(001) monoclinic Sr2CdWO6 surface, terminated by half a plane of Sr, with O beneath / r²SCAN / surface formation energy 1.3 J/m²
(0001) paralstonite Ba0.5Ca0.5CO3 surface, terminated by half a plane of Ca, with CO3 beneath / r²SCAN / filled surface-state position with respect to the VB maximum 0.46 eV / direction-averaged surface stress (tensile positive) 0.1 N/m
(011) orthorhombic Mg3TaRh4 surface [Pmmm], MgRh-terminated, with TaRh beneath / r²SCAN / E_vac − E_F 3.7 eV
monoclinic BaVO2(AsO4) [P21/c], (001) surface plane, O-terminated, with BaV beneath, from the bulk band edges / HSE06 / CBM depth below vacuum 4.0 eV
hexagonal LuNi4B [P6/mmm], dilute Y impurity / r²SCAN (remark: it replaces Lu; with a chemical potential of -1.89 eV for the replaced atom) / E_sol relative to the pure solute element -1.86 eV
orthorhombic LaTa3O9 [Pnma], Ta vacancy, 4a (0, 0, 0) / r²SCAN with HSE06 band edges / unpaired electron count at charge +3 0.00 / unpaired electron count at charge +2 1 / unpaired electron count at charge +1 0.00 / unpaired electron count at charge 0 1 / unpaired electron count at charge -1 0.00 / unpaired electron count at charge -5 0.00
orthorhombic HgCd2Te3 [Cmc21], Cd-site Li, in the growth regime where the defect forms most readily / r²SCAN+rVV10 with HSE06 band edges / ΔE_f(q = +1) with the Fermi energy at the VBM 1.15 eV / ΔE_f(q = 0) with the Fermi energy at the VBM 0.71 eV / ΔE_f(q = -1) with the Fermi energy at the VBM 0.75 eV
SrCu(SeO3)2 [C2/c], (201) surface, ending in half a plane of Sr over SeO, from the bulk band edges / HSE06 / ionisation energy 6.9 eV